the reaction CH3C(CH3)NC(CH3)NC(CH2)CH2* + O* → CH3C(CH2)NC(CH3)NC(CH2)CH2* + OH* on Cu(111) by harmonic transition-state theory on RPBE//rev-vdW-DF2 -> log10 of the forward rate constant in s⁻¹ at 200 °C, per site at unit coverages 6.9, log10 of the forward rate constant in s⁻¹ at 300 °C, per site at unit coverages 7.7, log10 of the forward rate constant in s⁻¹ at 400 °C, per site at unit coverages 8.3, log10 of the reverse rate constant in s⁻¹ at 300 °C, per site at unit coverages 8.2
(2×2)-O_hcp/Ru(0001) at θ_O = 0.25, Cl atom (bonded to Si, and to Ru of the surface) of intact adsorbed SiMe3Cl, coverage 0.99 per nm² by RPBE ΔSCF on r2SCAN+rVV10 geometries (remark: not checked against measurements; at best metastable, as a reacted form is lower) -> core-level Cl 2p3/2 binding-energy shift (relative to Cl bonded to Si in gaseous SiMe3Cl, after adding the adsorbate-free surface's work function) -0.65 eV
gaseous Hf(OSiH2OSiH2I)I3 by ωB97X-D3(BJ) -> total dipole moment 4.76 D
otherwise clean GaAs(111)A-2×2, reaction C2H5* → H* + C2H4(g) (β-hydride elimination; the group's β H atom goes to a surface Ga atom that is two bonds from its site) at two bonded surface atoms (Ga-C2H5 and bare As), 1.66 nm² cell by r2SCAN+rVV10 (remark: not checked against measurements) -> E_a 1.74 eV, activation energy of the reverse reaction starting from the adsorbed products 0.67 eV
O-deficient site (V_O) with added N close to the a-SiO2/a-InGaZnO4 interface, 1.3 Å into the amorphous InGaZnO4 from interface 1 by HSE06 (remark: one site in one model; the passivant doesn't stay bonded at the defect) -> total spin moment in charge state +3 2 μ_B, length of the shortest bond formed by the N atom, with O, charge state +3 1.283 Å, q_IAO(N), charge state +3 0.00 e, maximum on-site spin moment from Hirshfeld partitioning, on N, charge state +3 1.38 μ_B
amorphous oxide of In and Zn in the atomic ratio 2:1, O atom (bonded to 3 In at 2.14 to 2.18 Å), defect-free, quenched sample 2 by HSE06 on r2SCAN geometries (remark: such values missed their lab check; a learned potential made the glass) -> NQCC C_Q for ¹⁷O 3.31 MHz
gaseous Zr(OtBu)2, name: bis(tert-butoxo)zirconium by ωB97M-V//ωB97X-D3(BJ) (remark: spin-contaminated) -> cation energy change on optimisation from the neutral molecule's geometry -0.21 eV, E(anion, optimized) − E(anion, neutral geometry) -0.39 eV
clean nickel (111) surface, reaction MoO2Cl2 → MoO2Cl* + Cl* (dissociative adsorption), 0.83 nm² cell by r2SCAN+rVV10 -> ZPE(product) − ZPE(separated reactants) -0.01 eV
Mo(110) slab, initially bare, with H surface coverage of 4.8 atoms per square nanometre, removal of one surface atom as Mo(g), 0.84 nm² cell by r2SCAN+rVV10 (remark: not checked against measurements; an upper bound) -> removal energy at the easiest site found, with any ligands taken from the surface 7.49 eV
gas-phase reaction W(NEtMe)5 → W(NEtMe)4 + NEtMe by PBE0-D3(BJ) -> W-N bond distance to the departing ligand in the reactant complex 2.115 Å, Σ(Wiberg-Mayer bond orders) to the leaving ligand 0.69, relaxed stretching force constant of the bond being broken 182 N/m, Bader charge of the leaving ligand in the reactant -0.57 e, vertical bond dissociation energy, electronic energy only 308 kJ/mol
polar o-HfO2 with 6.25% of the cations replaced by Gd and 1.56% of the O sites left vacant as compensation, stress-free, one quasi-random Hf30Gd2O63 cell, uniform polarization reversal with the polar and spacer layers swapping roles by r2SCAN (remark: not checked against measurements; another path to the same state is lower) -> polarization switching barrier 66.8 meV per formula unit
neighbouring S vacancies within a single S atomic plane of free-standing monolayer 1T-ZrS2 by HSE06 (remark: a further charge may be stable) -> lowest-energy charge state for a mid-gap Fermi level 2 e, highest stable charge state 2 e, most negative stable charge state 0.00 e
VAl3(101) slab in I4/mmm, #139, outer planes as cut: V/Al/Al/Al at depths of 0.0/0.9/1.7/2.6 Å, axes: 3.8 × 3.8 × 8.3 Å by RPBE//rev-vdW-DF2 (remark: not checked against measurements) -> specific surface energy (at mid-range chemical potentials) 2.52 J m⁻²
W(110) (clean surface), reaction [CH2O]* + HfCp2Me2 → Me* + [CH2O]Hf(C5H5)2Me* (HfCp2Me2 = bis(cyclopentadienyl)dimethylhafnium) at a full inhibitor layer of trimethoxy(propyl)silane (bound by Si(nPr)(OMe)3 → SiC5H13O2* + CH2O* + ½ H2; 2.0 per nm²), 1.48 nm² cell by r2SCAN+rVV10 (remark: an unconfirmed saddle) -> net Bader charge of the reacting W atom at the TS 0.28 e, net Bader charge of the reacting O atom at the TS -1.13 e, net Bader charge of the reacting Hf atom at the TS 2.17 e, net Bader charge of the reacting C atom at the TS -0.51 e
pristine W(110) compared with an amorphous Si3N4 surface carrying 4.3 NH2 and 4.3 NH groups per nm², initial uptake of Hf(NO3)4 after the inhibitor acetic acid (100 Pa; a full layer wherever it stays), precursor at 10 Pa by transition-state theory on r2SCAN+rVV10 (no better than guessing on published processes) (remark: this method missed its lab check on sticking probabilities; first steps on ideal surfaces, not a film's selectivity; one patch of a glass that a learned potential made; the slab has a lower form; this approach missed its lab check on selectivity; uptake on Si3N4 is rough; uptake on W(110) is rough) -> orders of magnitude by which uptake on W(110) is faster than on Si3N4 at 150 °C 12.5, orders of magnitude by which uptake on W(110) is faster than on Si3N4 at 250 °C 11.5, orders of magnitude by which uptake on W(110) is faster than on Si3N4 at 350 °C 10.8
the reaction CHCHCCH* → CHCCH* + CH* on Si-terminated hexagonal MoSi2(10-11) by optB88-vdW//rev-vdW-DF2 (remark: the same calculation in rev-vdW-DF2 missed its lab check) -> activation barrier relative to the adsorbed reactant 1.57 eV
Hf0.5Zr0.5O2 doped with 12.5% Nb (cation-site basis) in the polar orthorhombic Pca2_1 phase, with 3.12% cation vacancies (cation-site basis) as charge compensation, stress-free, one quasi-random Zr14Hf13Nb4O64 cell by HSE06 on r2SCAN+rVV10 geometries (remark: not checked against measurements) -> theoretical band gap (counting any defect levels) 4.42 eV
gas-phase protolysis Ir(C2H4)2Cp + CH3OH → Ir(C2H4)2(CH3O) + CpH by transition-state theory with Eckart tunneling on r2SCAN-D4//ωB97X-D3(BJ) (remark: the same calculation in ωB97M-V missed its lab check on rates) -> log10 of the high-pressure-limit rate constant (cm³ molecule⁻¹ s⁻¹) at 100 °C -32.7, log10 of the high-pressure-limit rate constant (cm³ molecule⁻¹ s⁻¹) at 200 °C -27.5, log10 of the high-pressure-limit rate constant (cm³ molecule⁻¹ s⁻¹) at 300 °C -24.2, log10 of the high-pressure-limit rate constant (cm³ molecule⁻¹ s⁻¹) at 400 °C -22.4
water-induced Si–C bond rupture facilitated by aqueous NH3 in the organosilicate low-k model compound Si(OH)3-CH3, 3 further explicit waters, etchant at 1 mol/L, associative path by ωB97M-V/SMD//B3LYP-D4 (remark: this method missed its lab check) -> Gibbs free energy barrier at 25 °C (largest rise from the reactants or any preceding minimum) 162.6 kJ/mol, log10 of the reaction rate per bond in 1/s from the Eyring equation at 25 °C with 1 M etchant -15.7, dilute-limit log k at 25 °C (k = second-order Eyring rate constant per bond in M⁻¹ s⁻¹) -15.7
initially bare wurtzite ZnO(10-10), after adsorbing 17.9 H per nm², reaction 1/2 H2(g) → H(surface), 1.34 nm² cell by RPBE//r2SCAN+rVV10 (remark: not checked against measurements; a rebuilt layer, which a real surface needn't reach) -> mean energy of reaction for building up this coverage from zero -0.13 eV, mean reaction energy between 11.9 nm⁻² and this coverage -0.03 eV
Li atom inserted into amorphous Si3N4, Fermi level at mid-gap by PBEsol on r2SCAN geometries (remark: not checked against measurements; a learned potential made the glass; the guest binds to a flaw of the glass in some cells) -> most stable charge state 1 e
AlH(CH3)2(ads) on Al3Sc(111) with Al/Sc termination by rev-vdW-DF2 (remark: some starts fell apart, so it may be short-lived) -> Al-H bond length of the adsorbed species 1.98 Å
hydroxylated β-Ga2O3(010) (5.8 terminal OH/nm², 5.8 bridging OH/nm²), Hf atom (in C9H24HfN3; bonded to 3 N, and to 3 O of the surface) of the adsorbed product of the step O-H* + Hf(NEtMe)4 → O-Hf(NEtMe)3* + HNEtMe, coverage 0.73 per nm² by r2SCAN on r2SCAN+rVV10 geometries (remark: the product may have lower forms) -> Bader atomic charge q(Hf) in the electronic ground state 2.48 e, Bader charge on Hf in the core-hole state, including the charge of the hole 2.50 e, change in adsorbate Bader electron population from the ground state to the core-hole state (overestimates electron transfer) 0.23
amorphous InGaZnO4 of low density (4.75 g/cm³), O atom (bonded to 2 Ga and 1 Zn at 1.83 to 1.90 Å), defect-free, quenched sample 3 by r2SCAN with semicore states (remark: such values missed their lab check; a learned potential made the glass) -> NQCC C_Q for ¹⁷O 4.50 MHz
surface dissociation step Ti(NH3)I2* + * → Ti(NH2)I2* + H* on N/Ti-terminated TiN(100) by rev-vdW-DF2 (remark: this method missed its lab check) -> activation barrier relative to the adsorbed reactant 0.52 eV
fluorine-passivated Si(100)-2×1 surface with a single F on every dimer atom, Si atom (bonded to 3 C and N) of intact adsorbed SiMe3(NMe2), coverage 0.85 per nm² by r2SCAN ΔSCF on r2SCAN+rVV10 geometries (remark: not checked against measurements) -> Si 2p3/2 core-electron binding energy shift (ΔCEBE) from Si attached to N and 3 C in an isolated Me3SiNMe2 molecule 1.41 eV, initial-state part of the Si 2p3/2 shift (relative to Si bonded to N and 3 C in gaseous SiMe3(NMe2)) 2.72 eV, final-state (screening) part of the Si 2p3/2 shift (relative to Si bonded to N and 3 C in gaseous SiMe3(NMe2)) -1.31 eV
a 2-atom Ni cluster on bare monoclinic HfO2(-111), lowest form found, unreacted with the surface by rev-vdW-DF2 (remark: the same calculation in r2SCAN+rVV10 missed its lab check; the program warned about an electronic state) -> energy released per atom on forming the adsorbed cluster from free gas-phase atoms (positive if exothermic) 2.85 eV
Ni(CH2CHCH2)2(ads) → Ni(CH2CHCH2)(ads) + CH2CHCH2(ads) on mixed-terminated (Al/Ni) NiAl(110) by optB88-vdW//rev-vdW-DF2 (remark: the same calculation in rev-vdW-DF2 missed its lab check) -> activation barrier relative to the adsorbed reactant 0.04 eV, saddle-point energy with respect to the gaseous reactant -0.96 eV
the aqueous cleavage of the B-O bond of BF2-OSi(OH)3 (a cluster model of borosilicate glass) by OH⁻, 3 further explicit waters, etchant at 1 mol/L, associative path by ωB97M-V/SMD//B3LYP-D4 (remark: this method missed its lab check) -> complexation free energy at 25 °C (reactant complex minus separated reactants) -24.1 kJ/mol, Gibbs energy of the addition intermediate at 25 °C measured from the isolated reactants -114.9 kJ/mol, G(product complex) − G(separated reactants) at 25 °C -110.8 kJ/mol
N_O defect in a-In-Ga-Zn-O with a cation ratio of In:Ga:Zn = 3:1:2, charge 0, with N bonded to Ga at 1.95 Å, Zn at 1.96 Å, Zn at 2.06 Å, In at 2.22 Å by r2SCAN (remark: a learned potential made the glass) -> Bader charge on that N atom -1.22 e
gas-phase dissociation Si(vinyl)Cl⁺ → SiCl + C2H3⁺ by ωB97M-V//ωB97X-D3(BJ) (remark: not checked against measurements) -> fragmentation energy at 0 K 3.57 eV
isolated neutral Cl–Ni atom pair, lowest electronic state found, classical scattering by the repulsive part of the potential, by centre-of-mass energy by scalar-relativistic Hartree-Fock (remark: not checked against measurements) -> cross section for momentum transfer at an energy of 100 eV 3.01 Å², cross section for momentum transfer at an energy of 300 eV 1.78 Å², cross section for momentum transfer at an energy of 1000 eV 0.948 Å², cross section for momentum transfer at an energy of 3000 eV 0.449 Å²